First-principles data

Formula, Space group, Case, Theory, Electron effective mass [electron masses]
GeSi2N4, "Pm, No. 6", ε_biax = +1% in the (100) plane, RPBE, 0.40